Simulation summary

## beta-N4Si3, substitutional selenium on the nitrogen site (Se_N), N 2c site on the threefold axis, -1 charge state
DFT-HSE06 results
remark: its small supercell probably lowers the symmetry
minimum principal value of the onsite force-constant tensor Φ_ii of the selenium atom: 9.1 eV/Å²
middle eigenvalue of the on-site force-constant matrix of Se: 23.2 eV/Å²
on-site force constant of Se along the stiffest direction: 26.9 eV/Å²